Simulation summary

We ran r2SCAN with spin–orbit coupling on titanium(IV) pyrophosphate in P21/c and found that its valence spin splitting is 0.00 meV, its valence spin splitting coefficient α is 0.00 eV Å, its conduction spin splitting is 0.00 meV and its conduction spin splitting coefficient α is 0.00 eV Å.
We ran r2SCAN with spin–orbit coupling on silver(I) nitrate in R3c and found that its valence spin splitting is 29 meV and its conduction spin splitting is 0.00 meV.
We ran r2SCAN with spin–orbit coupling on Tl2BaSnTe4 in I-42m and found that its valence spin splitting is 2 meV, its valence spin splitting coefficient α is 0.12 eV Å and its conduction spin splitting is 78 meV.
We ran r2SCAN with spin–orbit coupling on RbAg(NO3)2 in P21/c and found that its valence spin splitting is 0.00 meV, its valence spin splitting coefficient α is 0.00 eV Å, its conduction spin splitting is 0.00 meV and its conduction spin splitting coefficient α is 0.00 eV Å.